{"compound": "bare Cu(111)", "system": "one impact of a neutral 25 eV F atom, incident along the normal, on a line that passes 0.71 Å from Cu at the top and 1.90 Å from Cu at the top, slab at 0 K", "method": "PBEsol molecular dynamics", "remark": "not checked against measurements; one trajectory, not a mean", "greatest depth of the F (below the host's highest atom, negative above it) [Å]": -0.48, "greatest recoil energy of any of the slab's atoms [eV]": 9.98}